{"formula": "In7As5Sb2", "sg": "I-4m2", "case": "neutral indium vacancy defect (site 3 of 4), vs. pure elements, 28 atoms/cell", "xc": "DFT-PBEsol", "E_form [eV]": 2.21}